Simulation summary

monoclinic antimony trioxide (Sb2O3) in P2_1/c, no. 14
functional: rev-vdW-DF2
energy relative to the Pccn phase: 23.00 meV/atom